Calculated properties

r2SCAN + SOC gives conduction electrons in MgNi₂H₃ [Cmce, orthorhombic] (remark: The undoped crystal's own electrons and holes change the coefficient by 10 μV/K or more up to 10²¹ per cm³ at 300 K, up to 10²¹ at 600 K and up to 10²¹ at 900 K, and the second set's often at heavier doping and lower temperature too. Those values, of which some even have their sign reversed, hang on the overlap, and on giving electrons and holes the same relaxation time. r2SCAN can close a real gap) a Seebeck coefficient at 600 K (doping 1e+18 per cm³) of 2 μV/K, a Seebeck coefficient at 600 K (doping 1e+19 per cm³) of 2 μV/K, a Seebeck coefficient at 600 K (doping 1e+20 per cm³) of 2 μV/K and a Seebeck coefficient at 600 K (doping 1e+21 per cm³) of 4 μV/K.
r2SCAN + SOC predicts that conduction electrons in CuHg₂AlTe₄ [Pmn2₁, orthorhombic] (remark: The undoped crystal's own electrons and holes change the coefficient by 10 μV/K or more up to 10¹⁸ per cm³ at 900 K, and the second set's often at heavier doping and lower temperature too. Those values hang on the gap, and on giving electrons and holes the same relaxation time. r2SCAN usually makes a gap too narrow. HSE06 gives these bands a gap of 0.80 eV) has a Seebeck coefficient at 600 K (doping 1e+18 per cm³) of -233 μV/K, a Seebeck coefficient at 600 K (doping 1e+19 per cm³) of -105 μV/K and a Seebeck coefficient at 600 K (doping 1e+20 per cm³) of -105 μV/K.
HSE06 + SOC predicts that conduction electrons in Ba₃CaSe₄ [Cmmm, orthorhombic] has a Seebeck coefficient at 600 K (doping 1e+18 per cm³) of -577 μV/K, a Seebeck coefficient at 600 K (doping 1e+19 per cm³) of -381 μV/K, a Seebeck coefficient at 600 K (doping 1e+20 per cm³) of -196 μV/K and a Seebeck coefficient at 600 K (doping 1e+21 per cm³) of -62 μV/K.
HSE06 + SOC gives conduction electrons in SrCa₃Si₂ [Pmc2₁, orthorhombic] a Seebeck coefficient at 600 K (doping 1e+18 per cm³) of -467 μV/K, a Seebeck coefficient at 600 K (doping 1e+19 per cm³) of -276 μV/K, a Seebeck coefficient at 600 K (doping 1e+20 per cm³) of -134 μV/K and a Seebeck coefficient at 600 K (doping 1e+21 per cm³) of -76 μV/K.